According to HSE06@PBE, a (001)-oriented film of MgSiO3 (t ≈ 7 Å, outermost O atoms replaced with S) has an electron affinity of 3.88 eV. At the DFT-PBEsol level, an Ir atom occupying a Rh lattice site in Li2RhGa in #216 (1 of 8 replaced) shows a density of states within about 0.4 eV of the Fermi level of 0.325 states/eV per atom. At the HSE03 level, a sheet of BAs in P63/mmc (1 layer) shows an electron affinity of 4.06 eV. According to DFT-PBEsol, SrCu2N2(110) in #10 (thickness t = 12.5 Å) has a density of states within about 0.2 eV of the Fermi level of 0.718 states/eV per atom. At the DFT-PBE level, eta-AuSn4(001) in #68 (thickness t = 13.0 Å) shows a density of states within about 0.2 eV of the Fermi level of 0.549 states/eV per atom. According to DFT-PBEsol, a 2D slab of ordered PtTe0.25S0.75Se has a formation energy of -0.37 eV/atom. According to DFT-PBEsol, a P atom occupying a N lattice site (next to 1 Hf and 5 Ti) in TiHfCN in #99 (1 of 8 replaced) has a substitution energy of 2.88 eV. According to PET-MAD-S 1.6 (machine-learned potential), a neutral Ge vacancy (site 5 of 7) in Ge7C in #164 (Ge-rich case, periodic cell with 48 atoms) has a formation energy of 1.96 eV. At the DFT-PBEsol level, a 2D slab of ordered InTe0.5S0.5 shows an ionization potential of 5.27 eV. At the DFT-PBEsol level, B27 TiSi(100) (thickness t = 12.9 Å) shows a surface energy of 2.59 J/m2. At the DFT (LDA) level, a (0001)-oriented film of Rb3Bi (t ≈ 12 Å, outermost Rb atoms replaced with K) (remark: doubtful: the gap is so narrow that the bands may be crossed or inverted) shows a calculated smallest direct gap of 0.224 eV. According to DFT-PBEsol, a P atom occupying a Te lattice site (site 2 of 3) in PtSTe in #8 (1 of 12 replaced) has a density of states within about 0.4 eV of the Fermi level of 0.275 states/eV per atom. At the DFT-r2SCAN level, ordered Cd0.5Hg0.5Te(11-20) in #156 (thickness t = 6.9 Å) shows a mean distance to the nearest neighbour of 2.787 Å, a distance between the film's outermost nuclei of 5.024 Å and a shortest distance between two atoms of 2.764 Å. According to rev-vdW-DF2, a 2D slab of 2H-WS2 (3-layer slab) has a cleavage energy of 0.39 J/m2. According to r²SCAN+rVV10, Sb2SSeTe in #11 (remark: doubtful: so small a gap may close between the k-points) has a calculated band gap of 0.07 eV. According to DFT-PBE, a neutral Si vacancy in SiO2 in #182 (O-rich case, periodic cell with 36 atoms) has a formation energy of 7.73 eV.